When Al5Zn3 (R-3m) is calculated with WC, the ΔE_f is 0.02 eV/atom.
When Pu4Bi3Sb (Pm-3m) is calculated with PET-OMat-S (machine-learned potential), the ΔE_f is -0.47 eV/atom.
We ran r2SCAN+D3(BJ) on Ga4O8Si (C2/m) (remark: doubtful: it includes the strain energy of another functional's geometry) and found that its ΔE_f is -2.28 eV/atom.
We ran r2SCAN+D3(BJ) on SeTeZr (P6_3mc) and found that its ΔE_f is -1.31 eV/atom.
We ran optB88-vdW on GaSbSn2 (I-42d) (remark: doubtful: it includes the strain energy of another functional's geometry) and found that its ΔE_f is 0.00 eV/atom.
When V4Cr3 (Cm) is calculated with r2SCAN+rVV10, the ΔE_f is 0.04 eV/atom.
We ran PET-OMat-S (machine-learned potential) on Al3MnRh2 (P4/mmm) and found that its ΔE_f is -0.80 eV/atom.
When a sheet of Bi5SbSe3Te6 (Cm) (1 layer) is calculated with r2SCAN+D3(BJ), the ΔE_f is -0.24 eV/atom.